With RPBE, we obtain for a Si dangling bond back-bonded to three Si atoms near the HfO2/Si(001) interface (0.6 Å into the Si from interface 1, the upper (001) face of Si against HfO2, total charge 0, reaction: Si-H → bare Si + H on a nearby anion) (remark: one path at one site in one model; the same calculation in HSE06 missed its lab check) an activation energy of the forward reaction of 0.81 eV.